We ran the study of a defect (r2SCAN+rVV10, along one configuration coordinate) on the C$_{\mathrm{N}}$ defect in BN (space group P6$_3$/mmc, No. 194) and found that its Huang-Rhys factor of the defect is 2.1 and its room-temperature spectral width of the acceptor emission is 0.555 eV.

When the Zr$_{\mathrm{Nb}}$ defect in NbS$_2$ICl (space group P$\bar{1}$, No. 2) is calculated with the study of a defect (r2SCAN+rVV10, along one configuration coordinate), the Huang-Rhys factor of the defect is 9.0 and the room-temperature spectral width of the acceptor emission is 0.30 eV.